Calculated properties

At the HSE level, La2Cu2O2TeS (P4mm) shows a theoretical E<sub>g</sub> of 2.30 eV. According to r²SCAN, MnCo2Ni8 (C2/m) has a C44 of 155 GPa, a C55 of 71.8 GPa, a C66 of 144 GPa, a C15 of -26.8 GPa, a C25 of -10.0 GPa and a C35 of 30.5 GPa.